First-principles data

According to r2SCAN meta-GGA, Mo$_2$PtTi$_3$ (P4/mmm) has a L* (CIELAB colour) of 81, an a* (CIELAB colour) of 1, a colour coordinate b* of 8 and a chroma C* of 8.
At the r2SCAN meta-GGA level, CaCu$_8$Mg$_3$ (R3m) shows a cell volume per atom of 14.8 Å³/atom.
At the r2SCAN meta-GGA level, MnSc$_6$Sn$_2$ (P$\bar{6}$2m) shows a spontaneous magnetization of 0.015 T and a DOS spin polarization at E$_F$ of 67 %.
At the r2SCAN+U level, AlO$_6$TiU (P$\bar{3}$1c) shows an average electron effective mass of 2.60 m_e.
At the r2SCAN meta-GGA level, Ni$_2$Sn$_2$TiZr (Pm) shows an occupation n_5s per Sn atom of 1.4, a band center ε_5s − E$_{VBM}$ of occupied Sn states of -7.67 eV, an occupation n_5p per Sn atom of 3.2 and a band center ε_5p − E$_{VBM}$ of occupied Sn states of -2.53 eV.
According to r2SCAN meta-GGA, GaK (Pnma) has an interband imaginary permittivity ε″ at 3 eV of 6.7 and an interband imaginary permittivity ε″ at 5 eV of 2.4.
According to r2SCAN+rVV10, InAl2As3 (Cc) has an average electron effective mass of 0.26 m_e.
At the r2SCAN meta-GGA level, Ga$_3$In$_4$MgSr$_2$ (P$\bar{4}$m2) shows an unscreened Drude plasma frequency ħω_p of 4.08 eV, a lowest unscreened intraband plasma energy over electric-field directions of 2.24 eV, an energy of the lowest plasmon mode of 11.60 eV, a −ε′/ε″ (633 nm) of 0.10, a solar absorptance at zero transmittance of 39 % and a luminous transmittance of a 10 nm thick film of 16 %.
According to r2SCAN meta-GGA, Ga$_3$IrLa$_2$Pt$_4$ (P$\bar{4}$m2) has an interband imaginary permittivity ε″ at 0.5 eV of 71, an interband imaginary permittivity ε″ at 0.75 eV of 45, an interband imaginary permittivity ε″ at 1 eV of 38, an interband imaginary permittivity ε″ at 1.25 eV of 32, an interband imaginary permittivity ε″ at 1.5 eV of 27 and an interband imaginary permittivity ε″ at 2 eV of 17.
At the r2SCAN meta-GGA level, AgGaLa$_2$ (P4/mmm) shows a cell volume per atom of 27.5 Å³/atom.
According to r2SCAN+rVV10, C5H9N2O8Sm (C2221) has an occupation n_2p per N atom of 4.1, a band center ε_2p − E$_{VBM}$ of occupied N states of -5.23 eV, an occupation n_1s per H atom of 0.7, a band center ε_1s − E$_{VBM}$ of occupied H states of -5.88 eV, an occupation n_5d per Sm atom of 1.2 and a band center ε_5d − E$_{VBM}$ of occupied Sm states of -3.75 eV.
At the r2SCAN+rVV10 level, Bi$_2$C$_4$O$_6$ (C2/m) shows an occupation n_6s per Bi atom of 1.7, a band center ε_6s − E$_{VBM}$ of occupied Bi states of -8.75 eV, an occupation n_6p per Bi atom of 1.4, a band center ε_6p − E$_{VBM}$ of occupied Bi states of -4.11 eV, an occupation n_2p per C atom of 2.2 and a band center ε_2p − E$_{VBM}$ of occupied C states of -6.75 eV.
According to r2SCAN meta-GGA, Nb$_4$Zn (Fmmm) has a ⟨q$_{Bader}$⟩(Nb) of 0.12 e and a ⟨q$_{Bader}$⟩(Zn) of -0.47 e.
At the r2SCAN+rVV10 level, Rb2Ac2HfS6 (C2/m) shows a ⟨q$_{Bader}$⟩(Rb) of 0.82 e, a ⟨q$_{Bader}$⟩(Ac) of 2.06 e, a ⟨q$_{Bader}$⟩(Hf) of 2.29 e and a ⟨q$_{Bader}$⟩(S) of -1.34 e.
According to HSE06 hybrid DFT, Cl$_8$CsFe$_2$Tl (C2/m) has a largest magnitude of the magnetisation integrated over one Fe-centred atomic sphere of 3.94 Bohr magnetons and a largest magnitude of the magnetisation integrated over one Cl-centred atomic sphere of 0.14 Bohr magnetons.
At the r2SCAN meta-GGA level, Mg6AgAu3 (P21/m) shows a ⟨q$_{Bader}$⟩(Mg) of 1.53 e, a ⟨q$_{Bader}$⟩(Ag) of -2.03 e and a ⟨q$_{Bader}$⟩(Au) of -2.38 e.
According to r2SCAN meta-GGA, Au$_2$CaIn$_3$ (Pmc2$_1$) has a ⟨V$_{Bader}$⟩(Ca) of 14.2 Å³, a ⟨V$_{Bader}$⟩(Au) of 28.3 Å³ and a ⟨V$_{Bader}$⟩(In) of 22.5 Å³.
According to r2SCAN+rVV10, vacancy-ordered double perovskite Br$_6$Cs$_2$Ti has an occupation n_5p per Cs atom of 6.0, a band center ε_5p − E$_{VBM}$ of occupied Cs states of -6.52 eV, an occupation n_3d per Ti atom of 2.5, an occupation n_4p per Br atom of 5.5 and a band center ε_4p − E$_{VBM}$ of occupied Br states of -1.46 eV.
At the r2SCAN meta-GGA level, Co$_3$GeZr$_2$ (P6$_3$/mmc) shows a ⟨V$_{Bader}$⟩(Zr) of 13.6 Å³, a ⟨V$_{Bader}$⟩(Co) of 13.9 Å³ and a ⟨V$_{Bader}$⟩(Ge) of 15.8 Å³.
At the r2SCAN+U level, F$_2$Mn$_3$NpO$_6$ (C2/m) shows a Np magnetic moment of 1.35 Bohr magnetons and a F magnetic moment of 0.10 Bohr magnetons.
At the r2SCAN shifted to the HSE06 gap with spin–orbit coupling level, BiBrSr$_4$Te$_2$ (I4/mmm) shows a computed excess of the optical onset over the energy gap of 0.20 eV, a direct-transition absorption onset at α = 10 × 10⁴ cm⁻¹ of 2.32 eV, an α$_{direct}$ at λ = 589 nm of 7.4 per μm and a theoretical maximum power conversion efficiency of a 0.5 μm thick solar cell from direct absorption of 28.1 %.
According to r2SCAN meta-GGA, CaK$_2$O$_4$Zn$_2$ (C2/m) has a m$_e$* along b of 0.36 m_e, an effective electron mass at 7° to the a direction of 0.37 m_e and an electron effective mass m$_e$* at 7° from the (001) normal of 0.47 m_e.
According to r2SCAN meta-GGA, La3Ni3Sn (P63/m) has a volume-normalized absorption cross section of a small nanosphere in water (400–700 nm) of 17 μm²/μm³ and a volume-normalized absorption cross section of a small nanosphere in water (700–1350 nm) of 4.4 μm²/μm³.
According to r2SCAN meta-GGA, F$_6$InSb (C2/m) has a VB1–VB2 splitting of 2.84 eV.
At the r2SCAN meta-GGA level, Ta3NbAu (P-1) shows an E$_f$ of -0.02 eV per atom.
According to r2SCAN+U, KLi6UO6 (R-3m) has a bulk modulus B$_0$ of 91 GPa.
At the r2SCAN meta-GGA level, Ca3In2Ga (P-3m1) shows a density of states at the Fermi energy of 0.42 per eV per atom.
According to r2SCAN meta-GGA, GdO$_6$Pa$_2$ (Immm) has an unscreened Drude plasma frequency ħω_p of 1.31 eV, a lowest unscreened intraband plasma energy over electric-field directions of 0.85 eV, an energy of the lowest plasmon mode of 1.28 eV, an energy width of the transparent range above the plasmon of 3.04 eV, a solar absorptance at zero transmittance of 83 % and a luminous transmittance of a 10 nm thick film of 94 %.
According to HSE06 hybrid DFT, GaKS$_2$ (C2/c) has a computed band gap of 3.83 eV.
At the r2SCAN meta-GGA level, B$_3$Rh$_6$Si (P2$_1$/m) shows an occupation n_4d per Rh atom of 8.2, an occupied Rh 4d band center relative to the Fermi level of -3.04 eV, an occupation n_3p per Si atom of 2.5, an occupied Si 3p band center relative to the Fermi level of -4.70 eV, an occupation n_2p per B atom of 2.3 and an occupied B 2p band center relative to the Fermi level of -4.51 eV.
At the r2SCAN meta-GGA level, CaCuGa$_2$ (R$\bar{3}$m) shows an occupation n_3d per Cu atom of 9.7, an occupied Cu 3d band center relative to the Fermi level of -3.34 eV, an occupation n_4s per Ga atom of 1.3, an occupied Ga 4s band center relative to the Fermi level of -6.10 eV, an occupation n_4p per Ga atom of 2.6 and an occupied Ga 4p band center relative to the Fermi level of -2.59 eV.
At the r2SCAN meta-GGA level, Ti5Ga (P-62m) shows an optical dielectric constant (real part, 633 nm) of -3.1 and an imaginary part of the dielectric function at 633 nm of 24.